Calculated properties

With r²SCAN+rVV10, we obtain for the reaction O-H* + TiCp(NMe2)3 → O-Ti(C5H5)(NMe2)2* + HNMe2 (first ligand exchange) on α-cristobalite SiO2(101) slab with 4.9 single Si–OH groups per square nanometer of surface (in-plane supercell area of 1.63 nm²) a Δμ_z per cell (z outward, surface after the step minus surface before, any gaseous product removed) of 0.39 e Å.